Simulation summary

With r2SCAN meta-GGA, we obtain for triclinic F$_{8}$In$_{4}$Si in P$\bar{1}$, triclinic a ΔH$_{f}$ of -2.5 eV per atom.